Calculated properties

| compound | symmetry | system | functional | remark | result |
|---|---|---|---|---|---|
| rock-salt TiC | Fm-3m | Y on Ti's site | DFT (r2SCAN) | not checked against measurements | relaxation volume 10.8 Å³; slope of the formation energy with tensile biaxial strain in the (001) plane -269 meV/%; slope of the formation energy with tensile strain under uniaxial stress along [100] -108 meV/% |
| hafnium diboride | P6/mmm, #191 | H interstitial, lowest-energy site, H coordinated by 1 B | DFT (r2SCAN) | rough, from a coarse k-mesh | relaxation volume 2.3 Å³ |
| Al3Li | Pm-3m | rearranged defect that began as N on Al's site | DFT (r2SCAN) | a host atom left its site as it relaxed; another form has nearly the same energy | relaxation volume (216-site supercell) -1.7 Å³; distance from the defect atom to the nearest Al atom 1.92 Å; distance from the N defect atom to the center of the site where it began 2.10 Å; Bader charge of the N defect atom -2.62 e |
| diamond cubic elemental silicon | Fd$\bar{3}$m, #227 | B-Pt pair (B$_\text{Si}$–Pt$_\text{Si}$), global-minimum configuration found for each charge state | DD-r²SCAN | - | relaxation volume (charge -1, Fermi level at the valence band top) -21.6 Å³; relaxation volume (charge -1, Fermi level at the conduction band bottom) -18.9 Å³; slope of the formation energy with tensile biaxial strain in the (001) plane (charge -1, Fermi level at the valence band top) 169 meV/%; slope of the formation energy with tensile strain under uniaxial stress along [110] (charge -1, Fermi level at the valence band top, minimum over orientations) 28 meV/%; slope of the formation energy with tensile strain under uniaxial stress along [110] (charge -1, Fermi level at the valence band top, maximum over orientations) 130 meV/% |
| monoclinic hafnium(IV) oxide | P2$_{1}$/c, #14 | Ba-Ti pair (Ba$_\text{Hf}$–Ti$_\text{Hf}$), global-minimum configuration found for each charge state | DD-r²SCAN | not checked against measurements | relaxation volume (charge -3, Fermi level at the valence band top) 22.8 Å³; relaxation volume (charge -3, Fermi level at the conduction band bottom) 19.0 Å³ |
| HfSiO4 | I41/amd | interstitial In, in the lowest form on its migration path | DFT (r2SCAN) | a rival form or path lies close; not checked against measurements | relaxation volume (charge +1, Fermi level at the valence band top) 18.6 Å³; relaxation volume (charge +1, Fermi level at the conduction band bottom) 22.6 Å³ |
| β-gallium sesquioxide | C2/m, #12 | Be-C pair (Be$_\text{Ga}$–C$_\text{O}$), global-minimum configuration found for each charge state | DFT (r2SCAN) | the pair may not be bound; not checked against measurements | relaxation volume (charge -1, Fermi level at the valence band top) -0.7 Å³; relaxation volume (charge -1, Fermi level at the conduction band bottom) -7.9 Å³; slope of the formation energy with tensile biaxial strain in the (001) plane (charge -1, Fermi level at the valence band top) -155 meV/%; slope of the formation energy with tensile strain under uniaxial stress along [100] (charge -1, Fermi level at the valence band top) -81 meV/% |
| BN | F-43m | Be on B's site next to interstitial H, in its lowest form at each charge | hybrid DFT (HSE06) | not checked against measurements | relaxation volume (charge 0) 5.1 Å³; slope of the formation energy with tensile biaxial strain in the (001) plane (charge 0, minimum over orientations) -222 meV/%; slope of the formation energy with tensile biaxial strain in the (001) plane (charge 0, maximum over orientations) -157 meV/%; slope of the formation energy with tensile strain under uniaxial stress along [110] (charge 0, minimum over orientations) -139 meV/%; slope of the formation energy with tensile strain under uniaxial stress along [110] (charge 0, maximum over orientations) -61 meV/% |